Computed values

DFT (PBE) predicts that hexagonal Au1 Ga1 Mg1 (P$\bar{6}$2m) has a ΔE$_f$ of -0.44 eV/atom.
r2SCAN meta-GGA predicts that tetragonal SrCrO$_3$ (strontium chromite) (P4/mmm) has a ΔE$_f$ of -2.68 eV/atom.
r2SCAN+U predicts that trigonal F6 Fe1 Mn1 Ni1 (P312) has a ΔE$_f$ of -2.55 eV/atom.
r2SCAN+rVV10 predicts that Ag2IBr (P4/mmm) has a ΔE$_f$ of -0.34 eV/atom.
r2SCAN+rVV10 gives cubic Cl6 K1 Pa1 (F$\bar{4}$3m) a ΔE$_f$ of -2.22 eV/atom.
r2SCAN+U predicts that trigonal Cr1 F6 K1 Sr1 (P31c) has a ΔE$_f$ of -3.47 eV/atom.
r2SCAN meta-GGA predicts that BaMnSn (P4/nmm) has a ΔE$_f$ of -0.54 eV/atom.
r2SCAN+rVV10 predicts that orthorhombic C8 Cs1 P1 (Pnma) has a ΔE$_f$ of -0.04 eV/atom.
r2SCAN+rVV10 predicts that monoclinic Cs1 P1 Se4 (C2/m) has a ΔE$_f$ of -0.51 eV/atom.
r2SCAN+rVV10 predicts that monoclinic Cs2 Mg1 O6 Te2 (C2) has a ΔE$_f$ of -1.73 eV/atom.
r2SCAN+rVV10 predicts that monoclinic Mo2 Rb5 Sc3 Se10 (C2/m) has a ΔE$_f$ of -1.45 eV/atom.
DFT (PBE) gives tetragonal B4 Cr4 Si1 (P$\bar{4}$m2) a ΔE$_f$ of -0.46 eV/atom.